Computed values

Formula & Case & Method & Remark & Lower end of the Co–Co bond-length range [angstrom] & Length of the longest cobalt–cobalt bond [angstrom] & r(Co_surf–Cl_ads) [angstrom] \\
\hline
pristine cobalt (0001) substrate & surface Co atom (bonded to 9 Co, and to Cl of the adsorbate; 0.1 Å above the adsorbate-free surface's top heavy atom; one of 3 alike) beside reacted HCl (split into Cl (on Co) and H (on Co)), areal coverage of 1.19 per square nanometer & r2SCAN+rVV10 & other products may be lower & 2.42 & 2.55 & 2.32 \\